DFT results

compound & system & method & remark & result \\
\hline
a-InGaO (In:Ga = 2:1) & Ga atom (neighbours O at 1.90, 1.90, 1.90 and 1.95 Å; H at 1.72 Å; nearest metal Ga at 2.98 Å; 1.72 Å from the defect) at interstitial H (charge -1; as H on metal; nearest metals Ga at 1.7 Å, In at 1.9 Å, In at 2.9 Å, In at 3.2 Å and Ga at 3.6 Å) & HSE06 on r²SCAN geometries & such values missed their lab check; a learned potential made the glass; usually not the lowest form at this charge & ⁷¹Ga quadrupole coupling constant (C_Q) 11.0 MHz; EFG tensor asymmetry 0.77 \\
ZnO with dual cation substitution by Li (8.33%) and Sc (8.33%) in the layered-hexagonal (h-BN-type) phase, layers held planar & zero stress, one Zn40Li4Sc4O48 special quasirandom structure (SQS) & HSE06 on r²SCAN+rVV10 geometries & not checked against measurements & VBM relative to wurtzite, aligned at the anions 0.08 eV; lowest unoccupied level relative to that of the wurtzite phase, aligned at the anions 0.04 eV \\
freestanding Hf0.5Zr0.5O2 membrane with (101) faces and 5 cation layers, derived from the tetragonal P42/nmc polymorph & 5 H2O adsorbed on each side of the slab per 45 Å² cell, Hf and Zr on alternating planes, indexed to a 3.6 × 3.6 × 5.2 Å bulk cell & r²SCAN+rVV10 & not checked against measurements; the bare film is only metastable; it may have no barrier to the lower form; some molecules are loosely bound and turn easily; sensitive to the arrangement of H; only metastable & shift in bulk-based ionization potential from the bare-slab value (averaged over both surfaces) -1.82 eV \\
H-covered Ge(111) with one adatom bound to each topmost Ge & etch step (*Ge)GeH(OH)2 + H2O(g) → *GeH + GeH(OH)3(g) (H2O breaking the last Ge-Ge back bond), in-plane cell area of 1.25 nm² & rev-vdW-DF2//r²SCAN+rVV10 & not checked against measurements & ΔE_ads prior to reaction (< 0 when bound) -0.42 eV; E(separated products) − E(separated reactants) 0.34 eV; reaction energy from separated reactants to adsorbed products 0.14 eV; desorption energy E_des of the volatile product 0.20 eV \\